When IrSi3P2 (P1) is calculated with r2SCAN, the powder d is 57.8 pm/V, the largest d with pump and harmonic polarised alike is 125 pm/V and the Miller ratio is 0.020 pm/V.
We ran r2SCAN+rVV10 and r2SCAN on Se2O2F2 (C2) (remark: signs depend on the cell's orientation) and found that its piezoelectric strain coefficient (d14) is -11.3 pC/N, its piezoelectric strain coefficient (d16) is 57.5 pC/N, its piezoelectric strain coefficient (d21) is 28.6 pC/N, its piezoelectric strain coefficient (d22) is 29.6 pC/N, its piezoelectric strain coefficient (d23) is -1.6 pC/N and its piezoelectric strain coefficient (d25) is -23.6 pC/N.
We ran r2SCAN+U on LaCrTeO6 (P-31c) (300 K) and found that its frequency below which heat is carried in 100 nm grains (50%) is 84 cm-1 and its frequency below which heat is carried in 100 nm grains (90%) is 319 cm-1.
When YVS3 (Pnma) is calculated with r2SCAN, the rms displacement along one axis at 0 K (Y) is 0.042 Å, the rms displacement along one axis at 0 K (V) is 0.044 Å and the rms displacement along one axis at 0 K (S) is 0.050 Å.